Calculated properties

[SOGGA] Ti2Nb5Mo(100) surface in I4/mmm, no. 139, 4.6 Å thick: density of states within about 0.2 eV of the Fermi energy = 1.481 states/eV per atom